dehydrated surface of amorphous SiO2 bearing strained, exposed Si centers and 1.4 free OH groups per square nanometer, reaction PH2(tBu) → PH2* + tBu* (opening one of the surface's Si-O bonds; PH2(tBu) = (tert-butyl)phosphine), 1.45 nm² slab cell, gas phase at 10 Pa | transition-state theory on HSE06-D3(BJ)//r²SCAN+rVV10 (remark: r2SCAN+rVV10 missed its lab check on sticking probabilities; one patch of a glass that a learned potential made; the slab has a lower form; with estimated vibrations) | log10 of the rate constant of the reaction from the adsorbed state in s⁻¹ (250 °C) -4.8
bare Ru(0001) slab, reaction Ru(tmm)(CO)3 → C7H5O3Ru* + H* (by C-H scission; Ru(tmm)(CO)3 = tricarbonyl(trimethylenemethane)ruthenium) at a full inhibitor layer of butanal (bound by butanal → C4H7O* + ½ H2; 3.8 per nm²), less one molecule per cell,, 1.57 nm² slab cell, gas phase at 10 Pa | transition-state theory on optB88-vdW//r²SCAN+rVV10 (remark: not checked against measurements; an unconfirmed saddle; the inhibitors move aside, over an unknown barrier; with estimated vibrations) | log10 of the rate constant of the reaction from the adsorbed state in s⁻¹ (250 °C) 8.2